Zr2AsTe2 [R-3m], element: As
functional: r2SCAN+rVV10
field gradient Vzz at As: -1.42 10²¹ V/m²
asymmetry η of the gradient at As: 0.00
quadrupole coupling of ⁷⁵As: 10.7 MHz
quadrupole resonance frequency of ⁷⁵As: 5.40 MHz